First-principles data

With transition-state theory on rev-vdW-DF2//r2SCAN+rVV10, we obtain for the reaction Al(iBu)3 → Al(iBu)2* + iBu* (Al(iBu)3 = triisobutylaluminium) at a full inhibitor layer of butanethiol (bound by BuSH → C4H9S* + ½ H2; 6.1 per nm²) on bare W(110) (1.48 nm² cell, gas at 10 Pa) (remark: not checked against measurements; from a constrained structure, not a true saddle; the final products' energy is unknown; with estimated vibrations) a log₁₀ of the net reaction rate per surface site (s⁻¹) at 150 °C, side reactions ignored of -136.1, a log₁₀ of the net reaction rate per surface site (s⁻¹) at 250 °C, side reactions ignored of -110.8 and a log₁₀ of the net reaction rate per surface site (s⁻¹) at 350 °C, side reactions ignored of -93.6.
With r2SCAN+rVV10, we obtain for the reaction [C6H6N]* + SiH3(NSi2H6) → NSi2H6* + [C6H6N]SiH3 at a full inhibitor layer of aniline (bound by aniline → C6H6N* + ½ H2; 5.4 per nm²), less one molecule per cell, on clean Cu(111) surface (simulation cell cross-section 1.48 nm²) (remark: not checked against measurements; a higher saddle may lie on the way; the top may be a constrained point on the way into the layer) a saddle-point energy relative to the isolated reactants of 1.29 eV.